Simulation summary

Compound	System	Functional	Remark	Shortest edge of the pseudocubic cell [Å]	Middle edge of the pseudocubic cell [Å]	Longest edge of the pseudocubic cell [Å]
monoclinic HfO2, space group P21/c, doped with lanthanum (6.25% of cation sites) and containing 1.56% compensating oxygen vacancies	in-plane lattice fixed to the polar phase's (111) plane at +1% biaxial strain, most stable orientation of this phase, one Hf30La2O63 special quasirandom structure	DFT (r2SCAN)	not checked against measurements	4.964	5.128	5.313
ZrO2 + 6.25 at.% Sc (cation basis), orthorhombic Pbca, antipolar, with 1.56% of O sites empty to balance the dopant charge	in-plane lattice fixed to the polar phase's (001) plane at +3% biaxial strain, most stable orientation of this phase, one Zr30Sc2O63 special quasirandom structure	DFT (PBEsol)	not checked against measurements	4.901	5.201	5.404
monoclinic Hf0.5Zr0.5O2, space group P21/c, doped with gadolinium (6.25% of cation sites) and containing 1.56% compensating oxygen vacancies	fully relaxed, single Hf15Zr15Gd2O63 SQS	hybrid DFT (HSE06)	not checked against measurements	5.176	5.199	5.340
Ca:HfO2, monoclinic P21/c, with Ca on 3.12% of cation sites, compensating V_O on 1.56% and uncompensated V_O on 1.56% of O sites	fully relaxed, single Hf31CaO62 SQS	DFT (LDA)	not checked against measurements	5.055	5.142	5.221
monoclinic P21/c phase of HfO2 with 3.12% of the O atoms removed for charge compensation and 6.25% of the cations replaced by Sr, layer by layer, in adjacent cation planes normal to the b axis of the ferroelectric phase	fully relaxed Hf30Sr2O62 supercell	r2SCAN+rVV10	not checked against measurements	5.094	5.236	5.280
substoichiometric antipolar Pbca HfO2 missing 4.69% of its oxygen atoms, with the vacancies uncompensated	fully relaxed Hf32O61 supercell	r2SCAN+rVV10	not checked against measurements	4.987	5.016	5.223
HfO2, tetragonal, S.G. P42/nmc	in-plane lattice fixed to the polar phase's (101) plane at +2% biaxial strain, most stable orientation of this phase	DFT (LDA)	not checked against measurements; the tetragonal cell is distorted, and is tetragonal only on average	5.002	5.077	5.114
Hf0.5Zr0.5O2 + 3.12 at.% Pb (cation basis), orthorhombic Pbca, antipolar, with 1.56% of O sites empty to balance the dopant charge	fully relaxed, single Zr16Hf15PbO63 SQS	DFT (PBEsol)	not checked against measurements	5.003	5.081	5.249